HSE06+BSE run on ordered Ga₀.₅Al₀.₅P (No. 160), under 4.5 GPa finished: refractive index at 589 nm with excitons = 3.305
HSE06+BSE run on BiGaO₃ (bismuth gallium oxide) (No. 161), with the lattice vectors of BiAlO₃ finished: refractive index at 589 nm with excitons = 2.622
HSE06+BSE run on Zn2BiSbO6 (R-3) finished: refractive index at 589 nm with excitons = 2.337
HSE06+BSE run on post-perovskite magnesium metagermanate (No. 63) finished: refractive index at 589 nm with excitons = 1.979; vs observed: MgGeO3 (phase not stated): refractive index = 1.759 (at 589 nm, greatest principal value)
HSE06+BSE run on Li₂AcAlTeSe₂S (No. 1) finished: refractive index at 589 nm with excitons = 2.776
HSE06+BSE run on Al₂SiO₅ (No. 63), with the lattice vectors of Al₂TiO₅ finished: refractive index at 589 nm with excitons = 1.831; vs observed: unstrained Al2SiO5 (orthorhombic): refractive index = 1.66 (at 589 nm)
HSE06+BSE run on KAlSe₂ (potassium aluminum selenide) (No. 5) finished: refractive index at 589 nm with excitons = 2.159
G0W0+BSE run on calcium dicarbide (No. 136) finished: refractive index at 589 nm with excitons = 1.906; vs observed: CaC2 (tetragonal, I4/mmm): refractive index = 1.75 (at 589 nm, single value)
G0W0+BSE run on zinc-blende MgSe (F-43m) finished: refractive index at 589 nm with excitons = 2.224; vs observed: MgSe (phase not stated): refractive index = 2.44 (at 589 nm)
HSE06+BSE run on wurtzite gallium mononitride (No. 186), shear strain of +6.75% between the [11-20] and [1-100] directions finished: refractive index at 589 nm with excitons = 2.471; vs observed: unstrained GaN (wurtzite, P63mc): refractive index = 2.4 (at 555 nm, 300 K)
HSE06+BSE run on α-trisilicon tetranitride, +4.5% biaxial strain parallel to (11-20) finished: refractive index at 589 nm with excitons = 2.136; vs observed: unstrained Si3N4 (α, P31c): refractive index = 2.1 (single crystal)
G0W0+BSE run on GaAl3N4 (Amm2) finished: refractive index at 589 nm with excitons = 2.232